DFT results

Within LDA, In2Sb2SeTe5 (Pm) (remark: doubtful: it includes the strain energy of another functional's geometry) is found to have a formation energy of -0.2 eV/atom. Ba3ZrTi2O9 (P4mm) was studied in rSCAN (remark: doubtful: it includes the strain energy of another functional's geometry), where its formation energy equals -3.5 eV/atom. 312 MAX phase C2GeTi3 was studied in PBE (remark: doubtful: it includes the strain energy of another functional's geometry), where its formation energy equals -0.9 eV/atom. Within r2SCAN, C2HfSi (R3m) is found to have a formation energy of -0.2 eV/atom. Ge2Sb2Se6Sn (R3m) was studied in rev-vdW-DF2, where its formation energy equals -0.3 eV/atom. Within AM05, a 2D sheet of NbSe2 is found to have a formation energy of -0.9 eV/atom. Within PBE+U, FeLa3O9W (P6_3) is found to have a formation energy of -3.1 eV/atom. Lu2ScTl9 (P-3m1) was studied in MS2 (remark: doubtful: it includes the strain energy of another functional's geometry), where its formation energy equals -0.2 eV/atom. Sm2Fe15Si2 (R-3m) was studied in PBE, where its formation energy equals -0.1 eV/atom. ReSSe (P-3m1) was studied in LDA (remark: doubtful: it includes the strain energy of another functional's geometry), where its formation energy equals -0.3 eV/atom. Within r2SCAN+rVV10, TiAs (P63/mmc) (remark: doubtful: it includes the strain energy of another functional's geometry) is found to have a formation energy of -1.1 eV/atom. AsCuK (P6_3/mmc) was studied in SevenNet-l3i5 (machine-learned potential), where its formation energy equals -0.2 eV/atom.